At the r²SCAN level, Zn substituting for Pt (site 3 of 4) in Pt9AlSn2 (P4/mmm) (1 in 36) shows a density of states N(E) averaged over approximately E<sub>F</sub> ± 0.4 eV of 0.340 states/eV per atom.
At the HSE06 level, K3BiO4 (P-1) shows a calculated bandgap of 2.90 eV.